Hf5Bi4 [I4/m, no. 87]
functional: r2SCAN+rVV10
shear modulus μ: 21 GPa
elastic modulus (E): 58 GPa

AgCdVO4 [Pnma, no. 62]
functional: r2SCAN+rVV10
shear modulus μ: 32 GPa
elastic modulus (E): 88 GPa

LiCaAs [Pnma, no. 62]
functional: r²SCAN
shear modulus μ: 37 GPa
elastic modulus (E): 87 GPa

HgBeTe2 [I-42d, no. 122]
functional: r2SCAN+rVV10
shear modulus μ: 25 GPa
elastic modulus (E): 64 GPa

wurtzite MgSe
functional: r2SCAN+rVV10
shear modulus μ: 17 GPa
elastic modulus (E): 45 GPa

Cd2SnSiAs4 [I-4]
functional: r²SCAN
shear modulus μ: 30 GPa
elastic modulus (E): 76 GPa

Th3Ge2 [P4/mbm]
functional: r2SCAN+rVV10
shear modulus μ: 50 GPa
elastic modulus (E): 126 GPa

SrGe3 [I4/mmm]
functional: r²SCAN
shear modulus μ: 36 GPa
elastic modulus (E): 87 GPa

PrPd4Ag [F-43m, no. 216]
functional: r²SCAN
shear modulus μ: 47 GPa
elastic modulus (E): 126 GPa

vuorelainenite (MnV2O4)
functional: r²SCAN
shear modulus μ: 47 GPa
elastic modulus (E): 129 GPa

Sr2OsH6 [Fm-3m, no. 225]
functional: r²SCAN
shear modulus μ: 34 GPa
elastic modulus (E): 85 GPa

Na2Ca2Ta3O10 [I4/mmm, no. 139]
functional: r²SCAN
shear modulus μ: 58 GPa
elastic modulus (E): 153 GPa

Ti6Ni7 [I4/mmm, no. 139]
functional: r²SCAN
shear modulus μ: 51 GPa
elastic modulus (E): 139 GPa

CaGa2S4 [Cccm, no. 66]
functional: r2SCAN+rVV10
shear modulus μ: 29 GPa
elastic modulus (E): 71 GPa

Sr2Si5N8 [Cc]
functional: r2SCAN+rVV10
shear modulus μ: 101 GPa
elastic modulus (E): 253 GPa

HfWSi [Pnma]
functional: r²SCAN
shear modulus μ: 119 GPa
elastic modulus (E): 301 GPa